1. NbRhCo4 (No. 216): PET-OMat-S (machine-learned potential) formation energy -0.15 eV per atom
2. MnSi2 (P4/mmm): r²SCAN net magnetic moment 0.26 μB per atom